Simulation summary

When the etch step (*Si)2GeCl2 → the surface without it + GeCl2(g) (GeCl2 leaving; once the site has reacted with 1 HCl) on Si0.5Ge0.5(100)-(2×1), with one Cl on each dimer atom (at the Ge that starts bonded to Cl at 2.17, Cl at 2.19, Si at 2.41 and Si at 2.43 Å, whose 2.43 Å bond breaks, whose 2.41 Å bond breaks, 1.22 nm² cell) is calculated with HSE06-D3(BJ)//r2SCAN+rVV10 (remark: not checked against measurements; includes the strain of a crowded layer; one random arrangement of the alloy), the reaction energy to the pre-desorption adsorbed state is 1.67 eV.